Simulation summary

compound  space group  system  method  result  lab value
AlCrV  I4mm  -  DFT-r2SCAN  density 5.14 g/cm³; cohesive energy 4.13 eV/atom  -
GeInO  P42/mcm  -  DFT-r2SCAN  density 5.53 g/cm³; energy above competing phases 22 meV/atom; cohesive energy 4.05 eV/atom  -
Ba3P4Sb2  P-1  -  DFT-r2SCAN  density 4.72 g/cm³; energy above competing phases 34 meV/atom; cohesive energy 3.69 eV/atom; states at Fermi level 0.03 per eV per atom  -
B10Ba5GeO30Ti4  R-3c  -  r²SCAN+rVV10  density 4.33 g/cm³; energy above competing phases 15 meV/atom; cohesive energy 6.67 eV/atom  -
Al4Fe16Ge3O32  P1  -  DFT-r2SCAN  density 5.03 g/cm³; energy above competing phases 50 meV/atom; cohesive energy 5.38 eV/atom  -
B4BiN4  R-3m  -  vdW-DF3-opt2  density 4.08 g/cm³; states at Fermi level 0.054 per eV per atom  -
Mg2O3Zr  R-3  -  DFT-r2SCAN  density 4.79 g/cm³; energy above competing phases 166 meV/atom; cohesive energy 5.72 eV/atom; states at Fermi level 0.29 per eV per atom  -
SrSc2SiO6  P21/c  -  DFT-r2SCAN  density 3.88 g/cm³; energy above competing phases 90 meV/atom; cohesive energy 6.63 eV/atom  -
GaN5Zr3  Cmc21  -  DFT-r2SCAN  density 6.12 g/cm³; energy above competing phases 66 meV/atom; cohesive energy 6.36 eV/atom  -
Cu2MoO6  C2/m  -  r²SCAN+rVV10  density 4.70 g/cm³; energy above competing phases 57 meV/atom; cohesive energy 4.74 eV/atom  -
Ga2Ge3N4  P1  -  DFT-r2SCAN  density 5.51 g/cm³; energy above competing phases 64 meV/atom; cohesive energy 4.34 eV/atom  -
titanium diselenide (TiSe2)  R-3c  -  r²SCAN+rVV10  density 4.91 g/cm³; energy above competing phases 17 meV/atom; cohesive energy 4.73 eV/atom; states at Fermi level 0.19 per eV per atom  TiSe2 (P-3m1): cohesive energy 4.49 eV per atom (heats of formation); TiSe2 (hexagonal, P-3m1): density 5.26 g/cm³
Fe3Co3Rh2  Cm  -  DFT-r2SCAN  density 9.28 g/cm³; cohesive energy 4.98 eV/atom; states at Fermi level 0.73 per eV per atom  -
GdO6Sc3  P212121  -  DFT-r2SCAN  density 5.25 g/cm³; energy above competing phases 33 meV/atom; cohesive energy 7.11 eV/atom  -
zinc monoantimonide (ZnSb)  R-3m  -  r²SCAN+D4  density 5.63 g/cm³; energy above competing phases 83 meV/atom; states at Fermi level 0.21 per eV per atom  ZnSb (Pbca): density 6.383 g/cm³
MnNiO4Ru  Imma  -  r²SCAN+U  density 5.89 g/cm³; energy above competing phases 27 meV/atom  -
FeHfNS2  P3m1  -  r²SCAN+rVV10  density 5.97 g/cm³; energy above competing phases 158 meV/atom; cohesive energy 5.66 eV/atom  -
CrMn2O6Os  R3  -  r²SCAN+U  density 7.00 g/cm³; energy above competing phases 67 meV/atom  -
Ge2La5OPb  I4/mcm  -  DFT-r2SCAN  density 6.73 g/cm³; energy above competing phases -22 meV/atom; cohesive energy 5.11 eV/atom; states at Fermi level 0.61 per eV per atom  -
BaCoGa6La  F-43m  -  DFT-r2SCAN  density 6.63 g/cm³; energy above competing phases 176 meV/atom; cohesive energy 3.46 eV/atom; states at Fermi level 0.35 per eV per atom  -
As4Ge3MgNi  P-1  NM calculation  r²SCAN+rVV10  density 5.28 g/cm³; cohesive energy 3.65 eV/atom; states at Fermi level 0.117 per eV per atom  -
BeNaSb  P63/mmc  -  DFT-r2SCAN  density 3.68 g/cm³; cohesive energy 2.78 eV/atom  density 3.71 g/cm³ (Ni2In type, directly measured density)
MnNbSi  Pnma  -  DFT-r2SCAN  density 6.90 g/cm³; energy above competing phases -72 meV/atom; cohesive energy 5.39 eV/atom; states at Fermi level 0.30 per eV per atom  -
CrCu4Se5  R-3m  -  r²SCAN+rVV10  density 6.04 g/cm³; energy above competing phases 35 meV/atom; cohesive energy 3.71 eV/atom; states at Fermi level 0.42 per eV per atom  -
Ni2O6RuSn  R-3m  -  r²SCAN+U+rVV10  density 6.51 g/cm³; energy above competing phases 337 meV/atom; states at Fermi level 0.34 per eV per atom  -
Cr2RuS5  P-1  -  r²SCAN+rVV10  density 4.73 g/cm³; energy above competing phases 93 meV/atom; cohesive energy 4.54 eV/atom  -
AsCdTl  R-3m  -  DFT-r2SCAN  density 7.77 g/cm³; energy above competing phases -3 meV/atom; cohesive energy 2.14 eV/atom; states at Fermi level 0.11 per eV per atom  -
CsScGeSe4  I-4  -  r²SCAN+rVV10  density 4.15 g/cm³; energy above competing phases 81 meV/atom; cohesive energy 4.00 eV/atom  -
CrLu3Pr3SbTe  P-6  -  DFT-r2SCAN  density 7.93 g/cm³; energy above competing phases 30 meV/atom; states at Fermi level 0.34 per eV per atom  -
Cu2VW  Ibam  -  DFT-r2SCAN  density 11.46 g/cm³; energy above competing phases 26 meV/atom; cohesive energy 5.12 eV/atom; states at Fermi level 0.43 per eV per atom  -
CuInTe4Zr  Cm  -  r²SCAN+rVV10  density 6.14 g/cm³; energy above competing phases 28 meV/atom; cohesive energy 3.87 eV/atom; states at Fermi level 0.10 per eV per atom  -
NbSn2Te6  P1  -  r²SCAN+rVV10  density 6.69 g/cm³; energy above competing phases 91 meV/atom; cohesive energy 3.44 eV/atom; states at Fermi level 0.22 per eV per atom  -